DFT results

## Ce2Se2BrCl (space group P-4m2, #115), uniaxial strain ε = +2% along [001]
PBEsol+SOC results
calculated band gap: 0.0 eV